Simulation summary

TiSe2S (P21/m) / r²SCAN+rVV10 / formation enthalpy -1.03 eV per atom
cubic Ba₄Si₂₃ (Pm-3n, #223) / r²SCAN / formation enthalpy -0.13 eV per atom
Be2InSi2N5 (P21) / r²SCAN / formation enthalpy -1.06 eV per atom
orthorhombic SnCa₂PF₃ (Pmmn, #59) / r²SCAN / formation enthalpy -2.87 eV per atom
Th5Pt4Cd (P4/mbm) / r²SCAN / formation enthalpy -1.00 eV per atom
trigonal NbInBiTe₅ (P3, #143) / r²SCAN+rVV10 / formation enthalpy -0.37 eV per atom
monoclinic WTaFeMnPb₂Sr₂O₁₂ (Cc, #9) / r²SCAN / formation enthalpy -2.38 eV per atom
triclinic V₂SiSe₅ (P-1, #2) / r²SCAN+rVV10 / formation enthalpy -0.78 eV per atom
tetragonal V₃O₄ (I4₁/amd, #141) / r²SCAN+U / formation enthalpy -2.41 eV per atom
HfNi4As4 (Pm) / r²SCAN+rVV10 / formation enthalpy -0.42 eV per atom
monoclinic Sn₂ZnCa (P2₁, #4) / r²SCAN / formation enthalpy -0.38 eV per atom
monoclinic NiAgSbXeF₁₁ (C2/c, #15) / r²SCAN / formation enthalpy -1.79 eV per atom